ZrHfCN [P3m1], W_Zr, doped with 25% tungsten | r2SCAN meta-GGA | near-Fermi-level density of states (DOS, window half-width ≈ 0.4 eV): 0.239 states/eV per atom
WMo2C3 (tungsten molybdenum carbide) [P-6m2], Nb_Mo, substitution level 1/8 | r2SCAN+rVV10 | near-Fermi-level density of states (DOS, window half-width ≈ 0.4 eV): 0.236 states/eV per atom
Ti-Ru-Al compound Ti2Ru3Al3 [P-4m2], Pt_Ru (next to 4 Al, 4 Ru and 4 Ti), substitution level 1/12 | DFT (PBE) | near-Fermi-level density of states (DOS, window half-width ≈ 0.4 eV): 0.639 states/eV per atom
Rh-Al compound RhAl5 [Amm2] | AM05 | near-Fermi-level density of states (DOS, window half-width ≈ 0.4 eV): 0.383 states/eV per atom
Pt2SSe3 [P3m1], Sb substituting for Se (site 3 of 3), 16.7% Sb | r2SCAN+SOC | near-Fermi-level density of states (DOS, window half-width ≈ 0.4 eV): 0.239 states/eV per atom
InCu3O2 (indium copper oxide) [R-3m], Pb_Cu, doped with 16.7% lead | r2SCAN meta-GGA (remark: doubtful) | near-Fermi-level density of states (DOS, window half-width ≈ 0.4 eV): 0.209 states/eV per atom
TiAlO3 (titanium aluminum oxide) [R3c] | LAK | near-Fermi-level density of states (DOS, window half-width ≈ 0.4 eV): 0.484 states/eV per atom | electron spin polarization in an energy window around EF: 99.93 % | maximum site-projected spin moment: 0.900 Bohr magnetons
AlNb2TaCN3 [Pmm2] | LDA (VWN) | near-Fermi-level density of states (DOS, window half-width ≈ 0.4 eV): 0.339 states/eV per atom